Compound & Case & Theory & Energy of the slab's highest occupied state with respect to vacuum prior to reaction [eV] & Lowest unoccupied eigenvalue of the slab prior to the step (E$_{vac}$ = 0) [eV] & Outward dipole change Δμ per cell (TS − initial surface) [e Å] \\
\hline
(101) face of α-cristobalite (SiO$_2$) bearing 4.9 single silanols (≡Si–OH) per square nanometre & reaction O-Al(iBu)2* + NH3 → O-Al(iBu)(NH2)* + isobutane (co-reactant's ligand exchange; following O-H* + Al(iBu)3 → O-Al(iBu)2* + isobutane; the grafted Al is bonded to one O and one OH of the surface), periodic cell with a 1.63 nm² cross section & r2SCAN+rVV10 & -5.92 & -1.65 & 0.69 \\